## scandium platinum arsenide ScPt$_{5}$As (P4/mmm, #123)
MACE-MPA-0 (machine-learned potential) results
B$_{0}$: 192 GPa

## Pd$_{2}$AsTe (P$\bar{6}$m2, #187)
HSE06 results
elastic constant C$_{13}$: 95.04 GPa
elastic constant C$_{33}$: 172.6 GPa
elastic constant C$_{44}$: 17.94 GPa
isotropic Poisson ratio (VRH): 0.427
longitudinal sound velocity v$_{l}$ (polycrystalline): 4.058 km s⁻¹
transverse sound velocity v$_{t}$ of the polycrystalline aggregate: 1.451 km s⁻¹

## palladium silver selenide PdAg$_{2}$Se (Cmcm, #63), -0.75% biaxial strain in the (001) plane
r2SCAN results
length of lattice vector a: 8.097 Å
lattice parameter b: 6.185 Å
unit cell dimension c: 5.906 Å
D$_{calc}$: 9.008 g/cm³
nearest-neighbor distance averaged over all atoms: 2.543 Å
d$_{min}$(Pd–first shell): 2.434 Å

## indium tin selenide In$_{4}$SnSe$_{8}$ (R3m, #160), +3% uniaxial strain along [1-100], other dimensions held
PBEsol results
N(E) within ~0.4 eV of E$_{F}$: 0.383 states/eV per atom
elastic strain energy: 4.692 meV/atom
longitudinal stress in uniaxial tension (+) or compression (−): 1.863 GPa

## Cu3Au-type Pt$_{3}$Ti, -3% uniaxial strain along [110], other dimensions held
r2SCAN results
nearest-neighbor distance averaged over all atoms: 2.692 Å
d$_{min}$(Pt–first shell): 2.692 Å
longest center-to-vertex distance in the Pt coordination polyhedron: 2.775 Å

## intermetallic Sr$_{2}$PtAuGa$_{12}$ (I4/mmm, #139)
PBEsol results
calculated energy gap: 0.00 eV

## barium iridium palladium oxide Ba$_{2}$IrPdO$_{6}$ (Fm$\bar{3}$m, #225)
CHGNet 0.3.0 (machine-learned potential) results
B$_{0}$: 104 GPa

## CuCNS (P6$_{3}$mc, #186), -1.6% uniaxial strain along [1-100]
PBEsol results
direction-averaged hole mass m$_{h}$ (harmonic mean): 0.762 m_e
elastic strain energy: 0.546 meV/atom
longitudinal stress in uniaxial tension (+) or compression (−): -0.592 GPa

## zirconium tantalum gallium carbide ZrTaGaC (P$\bar{3}$m1, #164)
MS1 results
reflectance at 589 nm: 48.69 %
refractive index at a wavelength of 589 nm: 3.618
extinction coefficient at 589 nm: 2.623
refractive index at a wavelength of 193 nm: 2.019
extinction coefficient at 193 nm: 2.240

## intermetallic MoIr (Pm$\bar{3}$m, #221)
r2SCAN results
formation energy from the elements: 0.35 eV per atom

## caesium oxide, 2D sheet
HSE06 results
calculated minimum direct band gap: 1.770 eV

## intermetallic NbPt$_{3}$ (Pm$\bar{3}$m, #221), -1.5% uniaxial strain along [001]
r2SCAN results
N(E) within ~0.2 eV of E$_{F}$: 1.276 states/eV per atom
mean Fermi velocity ⟨v$_{F}$⟩: 2.618 10⁵ m/s
elastic strain energy: 2.059 meV/atom
longitudinal stress in uniaxial tension (+) or compression (−): -2.884 GPa

## RhSbS (Pmn2$_{1}$, #31), +1.5% uniaxial strain along [100], other dimensions held
PBEsol results
N(E) within ~0.2 eV of E$_{F}$: 0.045 states/eV per atom
elastic strain energy: 2.445 meV/atom
longitudinal stress in uniaxial tension (+) or compression (−): 2.953 GPa

## scandium tantalum niobium oxide Sc$_{4}$Ta$_{3}$NbO$_{16}$ (C2, #5)
PBEsol results
volume: 11.6 Å³/atom

## NbTa2SiC4 (P3m1)
r2SCAN results
B$_{0}$: 213 GPa

## dysprosium palladium zinc silicide Dy$_{2}$Pd$_{3}$ZnSi$_{4}$ (P$\bar{4}$m2, #115)
MACE-MPA-0 (machine-learned potential) results
elastic constant C$_{44}$: 54.70 GPa
isotropic Poisson ratio (VRH): 0.349
longitudinal sound velocity v$_{l}$ (polycrystalline): 4.744 km s⁻¹
transverse sound velocity v$_{t}$ of the polycrystalline aggregate: 2.283 km s⁻¹
Debye temperature from elastic wave velocities: 295.3 K

## α-quartz GeO2 (P3121), -2% uniaxial strain along [0001]
r2SCAN results
remark: doubtful
direction-averaged hole mass m$_{h}$ (harmonic mean): 4.195 m_e

## zirconium tantalum carbide ZrTa$_{7}$C$_{4}$ (Pm, #6)
PET-MAD-S 1.6 (machine-learned potential) results
formation energy from the elements: -0.70 eV per atom

## barium strontium thallium iodide BaSrTl$_{2}$I$_{6}$ (R3, #146)
mBEEF results
formation energy from the elements: -1.58 eV per atom

## Zn4Te2SSe (Cm)
WC results
m$_{e}$*: 0.11 m_e

## ε-Cu3Sn (Pmmn), +1.5% shear strain between [010] and [100]
LDA results
calculated energy gap: 0.00 eV
observed: unstrained Cu3Sn (phase not stated): band gap = 0 eV (a metal, no gap)

## intermetallic WMoRuCo$_{5}$ (C2, #5), -2.4% uniaxial strain along [010]
PBEsol results
N(E) within ~0.4 eV of E$_{F}$: 0.906 states/eV per atom
elastic strain energy: 9.450 meV/atom
longitudinal stress in uniaxial tension (+) or compression (−): -10.91 GPa

## Ta3ReS8 (P-6m2), +4.5% equibiaxial strain in (0001)
LDA results
N(E) within ~0.4 eV of E$_{F}$: 0.639 states/eV per atom

## C$_{4}$Br$_{4}$S$_{3}$ (P$\bar{1}$, #2), at 1 GPa
rVV10 results
m$_{e}$*: 1.36 m_e